PBEsol gives CaYRh₄Sn₂ (112̄0) (P6̄m2) (slab thickness = 11.1 Å) an E_surf of 1.4 J/m^2. PET-OMat-S (machine-learned potential) gives the (11-20) surface of CoNi (P-6m2) (3.7 Å film) an E_surf of 2.5 J/m^2.